Simulation summary

crystal  space group  case  method  density of states within about 0.4 eV of the Fermi level [states/eV per atom]
Pt-Al compound PtAl5  I4/mcm  -  MS1  0.230
Mg-Pt compound Mg5Pt2  P-1  V_Mg^× defect (next to 5 Mg and 3 Pt), 28-atom cell  HSE03  0.322
ordered Hf0.6Zr0.4N  I4/mmm  -  r²SCAN+D3(BJ)  0.316
MgLa2CBi  P4/mmm  Sn_Mg defect, 1 in 6  DFT (r2SCAN)  0.400